Within DFT (r2SCAN), Hf6NiAl2 (P-62m) is found to have a Vzz at the Ni nucleus of 8.95 ×10²¹ V/m², an electric field gradient asymmetry η at the nickel nucleus of 0.00, a magnitude of the Ni quadrupole coupling constant of 35.0 MHz, a maximum nickel nuclear quadrupole resonance (NQR) frequency of 17.5 MHz, a Vzz at the Al nucleus of 3.11 ×10²¹ V/m² and an electric field gradient asymmetry η at the aluminum nucleus of 0.00. Ir5CuGa4 (P4/mmm) was studied in DFT (r2SCAN), where its Vzz at the Cu nucleus equals 1.77 ×10²¹ V/m², its electric field gradient asymmetry η at the copper nucleus equals 0.00, its magnitude of the Cu quadrupole coupling constant equals 9.41 MHz and its maximum copper nuclear quadrupole resonance (NQR) frequency equals 4.70 MHz. Within DFT (r2SCAN), Sc2PdCu2 (P4/mbm) is found to have a Vzz at the Sc nucleus of -1.41 ×10²¹ V/m², an electric field gradient asymmetry η at the scandium nucleus of 0.94, a magnitude of the Sc quadrupole coupling constant of 7.48 MHz, a maximum scandium nuclear quadrupole resonance (NQR) frequency of 1.45 MHz, a Vzz at the Pd nucleus of 8.71 ×10²¹ V/m² and an electric field gradient asymmetry η at the palladium nucleus of 0.00. orthorhombic Hg₂AlSbCl₄ (Pbcn, orthorhombic) was studied in r2SCAN+rVV10, where its Vzz at the Al nucleus equals -0.60 ×10²¹ V/m², its electric field gradient asymmetry η at the aluminum nucleus equals 0.41, its magnitude of the Al quadrupole coupling constant equals 2.12 MHz, its maximum aluminum nuclear quadrupole resonance (NQR) frequency equals 0.616 MHz, its Vzz at the Sb nucleus equals 3.30 ×10²¹ V/m² and its electric field gradient asymmetry η at the antimony nucleus equals 0.66.